First-principles data

With vdW-DF2, we obtain for hexafluoroacetylacetone (enol) adsorbed on W(110), with half a layer of O in threefold hollows (2×1) (coverage 0.88 per nm², intact) (remark: not checked against measurements) a ΔE_ads (negative means binding) of -0.55 eV. With rev-vdW-DF2, we obtain for EtI adsorbed on Ru(0001), with a quarter layer of O in hcp hollows (2×2) (0.99 intact molecules per nm²) (remark: not checked against measurements) a ΔE_ads (negative means binding) of -1.26 eV. With rev-vdW-DF2, we obtain for AlMe2Cl adsorbed on bare NiSi(010), in the setting Pnma, whose b is the shortest axis (0.89 intact molecules per nm²) (remark: not checked against measurements; may include a relaxation of the slab itself; the thin slab distorts; counts from the monomer, though the vapour can be largely dimers; the surface is metastable, as it has a lower form; at best metastable, as a reacted form is lower in r2SCAN+rVV10) a ΔE_ads (negative means binding) of -1.60 eV. Calculations on SiCl2F2 adsorbed on Si-terminated Mo5Si3(110) with RPBE//rev-vdW-DF2 (remark: the same calculation in rev-vdW-DF2 missed its lab check) yield a binding energy to the surface (negative if bound) of 0.18 eV and a formation energy relative to HF(g), SiH4(g), HCl(g) and H2(g) of -3.51 eV. With rev-vdW-DF2, we obtain for Pt(acac)2 adsorbed on Si-terminated PtSi(011) (axes b < a < c) (acac: acetylacetonate) (remark: this method missed its lab check) a binding energy to the surface (negative if bound) of -2.11 eV and a formation energy referenced to solid Pt and gas-phase CH4, H2O and H2 of 10.14 eV. With r²SCAN+rVV10, we obtain for ClF3 on mono-F-terminated Si(100)-(2×1), both dimer atoms carrying one F each (0.85 intact molecules per nm²) (remark: not checked against measurements; at best metastable, as a reacted form is lower in r2SCAN+rVV10) a ΔE_ads (negative means binding) of -0.56 eV. With rev-vdW-DF2, we obtain for C2H4/Ir(111) (remark: this method missed its lab check) a binding energy to the surface (negative if bound) of -1.39 eV and a formation energy ΔEf with respect to gaseous CH4 and H2 of 0.97 eV. Calculations on SiI3OH adsorbed on Si-terminated tetragonal WSi2(112) with RPBE//rev-vdW-DF2 (remark: the same calculation in rev-vdW-DF2 missed its lab check) yield a binding energy to the surface (negative if bound) of 0.14 eV and a formation energy relative to H2O(g), SiH4(g), HI(g) and H2(g) of -2.28 eV. Calculations on a freestanding MoS2 monolayer with adsorbed CHF3 (0.72 intact molecules per nm²) with RPBE-D3//r²SCAN+rVV10 (remark: not checked against measurements) yield a ΔE_ads (negative means binding) of -0.16 eV. With optB88-vdW//rev-vdW-DF2, we obtain for SiH3OC(CH3)(CHC(CH3)(O))* on Mo(110) (remark: the same calculation in rev-vdW-DF2 missed its lab check; a lower, chelated state may have been missed; some starts fell apart, so it may be short-lived) a binding energy to the surface (negative if bound) of -4.21 eV and a formation energy relative to CH4(g), H2O(g), SiH4(g) and H2(g) of 0.78 eV. With rev-vdW-DF2//r²SCAN+rVV10, we obtain for CH4 on hydroxylated monoclinic ZrO2(-111) with 4.5 bridging OH per nm² (0.75 intact molecules per nm²) (remark: not checked against measurements) a ΔE_ads (negative means binding) of -0.21 eV. Calculations on adsorbed H2S on the Si0.5Ge0.5(100)-2×1 surface with singly Cl-terminated dimers (one Cl per dimer atom) (0.82 intact molecules per nm²) with RPA+rSE@PBEsol//r²SCAN+rVV10 (remark: not checked against measurements; one random arrangement of the alloy) yield a ΔE_ads (negative means binding) of -0.18 eV. Calculations on ZrCp2Me2 adsorbed on hydroxylated α-Al2O3(0001), with 15.3 bridging OH per nm² (0.73 intact molecules per nm²) with ωB97M-V//r²SCAN+rVV10 (remark: not checked against measurements) yield a ΔE_ads (negative means binding) of -0.93 eV. Calculations on Al(CH3)F2/Rh(111) with optB88-vdW//rev-vdW-DF2 (remark: the same calculation in rev-vdW-DF2 missed its lab check; some starts fell apart, so it may be short-lived) yield a binding energy to the surface (negative if bound) of -1.25 eV and a formation energy referenced to solid Al and gas-phase CH4, HF and H2 of -3.60 eV. With r²SCAN+rVV10, we obtain for MoF6 adsorbed on chlorinated rutile TiO2(110), with 2.6 terminal Cl and 2.6 bridging Cl per nm² (coverage 0.87 per nm², intact) (remark: not checked against measurements; depends on the slab's thickness) a ΔE_ads (negative means binding) of -0.86 eV. With rev-vdW-DF2, we obtain for HfCp2Me2 adsorbed on Co(0001), with a full layer of H in fcc hollows (1.19 intact molecules per nm²) (remark: not checked against measurements) a ΔE_ads (negative means binding) of -0.63 eV. With HSE06-D3//r²SCAN+rVV10, we obtain for NH3 adsorbed on the α-cristobalite SiO2 (101) surface (4.9 single silanols nm⁻²) (0.61 intact molecules per nm²) (remark: the same calculation in r2SCAN+rVV10 missed its lab check) a ΔE_ads (negative means binding) of -0.71 eV. With RPBE//rev-vdW-DF2, we obtain for MoF4 bound to the silicon-terminated (10-11) face of hexagonal-phase MoSi2 (remark: the same calculation in rev-vdW-DF2 missed its lab check; the surface itself rearranges) a binding energy to the surface (negative if bound) of -1.17 eV and a ΔEf (vs. Mo(s), HF(g), H2(g)) of -1.20 eV. Calculations on Te(tBu)2 adsorbed on bare Cu(111) (0.67 intact molecules per nm²) with rev-vdW-DF2 (remark: the same calculation in r2SCAN+rVV10 missed its lab check) yield a ΔE_ads (negative means binding) of -1.34 eV. With rev-vdW-DF2, we obtain for Al(MeCp)(CH3)2 adsorbed on Al/Sc-terminated Al3Sc(111) (remark: this method missed its lab check; some starts fell apart, so it may be short-lived) a binding energy to the surface (negative if bound) of -1.54 eV and a ΔEf (vs. Al(s), CH4(g), H2(g)) of 6.07 eV. Calculations on ZrCp(NMe2)3 adsorbed on β-Si3N4(0001) with 6.0 OH and 6.0 NH per nm² (coverage 0.67 per nm², intact) with RPBE-D3//r²SCAN+rVV10 (remark: not checked against measurements; the surface is metastable, as it has a lower form; at best metastable, as a reacted form is lower in r2SCAN+rVV10) yield a ΔE_ads (negative means binding) of -0.63 eV. Calculations on EtSH adsorbed on bare hexagonal La2O3(0001) (0.83 intact molecules per nm²) with rev-vdW-DF2//r²SCAN+rVV10 (remark: not checked against measurements; at best metastable, as a reacted form is lower in r2SCAN+rVV10) yield a ΔE_ads (negative means binding) of -0.52 eV. With HSE06-D3//r²SCAN+rVV10, we obtain for TaCl5 on F-terminated wurtzite ZnO(10-10), 11.9 F per nm² (0.75 intact molecules per nm²) (remark: not checked against measurements; the surface is metastable, as it has a lower form; at best metastable, as a reacted form is lower in r2SCAN+rVV10; a bond of the surface opens) a ΔE_ads (negative means binding) of -1.60 eV. With RPBE//rev-vdW-DF2, we obtain for the AlF2I adsorbate on the Al/Ir-terminated IrAl(110) facet (remark: the same calculation in rev-vdW-DF2 missed its lab check; a pose with a barely broken bond is lower; some starts fell apart, so it may be short-lived) a binding energy to the surface (negative if bound) of -1.71 eV and a formation energy referenced to solid Al and gas-phase HF, HI and H2 of -4.95 eV.